compound & case & theory & remark & result \\
\hline
Si–O bond cleavage by HF in the low-k organosilicate cluster model Si(CH₃)₃-OH in aqueous solution & microsolvated by 3 additional H2O, c(etchant) = 1 mol/L, direct path without an adduct & ωB97M-V/SMD//B3LYP-D4 & this method missed its lab check & relative electronic energy of the pre-reactive complex (separated reactants set to zero) -28.3 kJ/mol; electronic energy of the transition state relative to the separated reactants (Si-F forms and Si-O breaks) 56.6 kJ/mol; electronic energy of the post-reactive complex measured from the reactants at infinite separation -50.0 kJ/mol \\
Si(NHSiH₃)₂(OH)-NHSiH₃ + H2O reaction in aqueous solution (H₂PO₄⁻-assisted Si–N cleavage, silicon nitride cluster model) & explicit solvation by 3 further H2O, 1 mol dm⁻³ etchant, by an associative mechanism & ωB97M-V/SMD//B3LYP-D4 & this method missed its lab check & relative electronic energy of the pre-reactive complex (separated reactants set to zero) -39.7 kJ/mol; electronic energy of the first transition state (Si-O bond formation) relative to the separated reactants 9.9 kJ/mol; electronic energy of INT1 (adduct) relative to the isolated reactants -9.0 kJ/mol; ΔE(TS2, H transfer) relative to separated reactants -9.3 kJ/mol; ΔE_el(separated reactants → adduct IM2) -33.4 kJ/mol; E_elec(TS3, Si–N cleavage) − ΣE_elec(isolated reactants) -27.7 kJ/mol \\
the aqueous cleavage of the Si-O bond of Si(OSiH3)2(NH2)-OSiH3 (a cluster model of silicon oxynitride) by HF2⁻ & 3 further explicit waters, etchant at 1 mol/L, associative path & ωB97M-V/SMD//B3LYP-D4 & this method missed its lab check & relative electronic energy of the pre-reactive complex (separated reactants set to zero) -29.4 kJ/mol; electronic energy of the first transition state (Si-F bond formation) relative to the separated reactants -42.1 kJ/mol; electronic energy of INT1 (adduct) relative to the isolated reactants -105.6 kJ/mol; second-transition-state electronic energy ΔE measured from the isolated reactants (Si–F bond making) -74.7 kJ/mol; ΔE_el(separated reactants → adduct IM2) -126.0 kJ/mol; E_elec(TS3, Si–O cleavage) − ΣE_elec(isolated reactants) -52.0 kJ/mol \\
aqueous cleavage of the Si-O bond of Si(OH)-O at a corner of the cube Si8O12, whose other corners bear H (a cluster model of SiO2) by OH⁻ & explicit solvation by 3 further H2O, 1 mol dm⁻³ etchant, by an associative mechanism & ωB97M-V/SMD//B3LYP-D4 & this method missed its lab check & relative electronic energy of the pre-reactive complex (separated reactants set to zero) -93.0 kJ/mol; E_el(TS1) − E_el(separated reactants) for Si–O bond formation with H transfer -29.4 kJ/mol; electronic energy of the intermediate adduct with respect to the isolated reactants -75.4 kJ/mol; relative electronic energy of TS2 (Si-O scission, separated reactants as zero) -52.1 kJ/mol; electronic energy of the post-reactive complex measured from the reactants at infinite separation -100.9 kJ/mol \\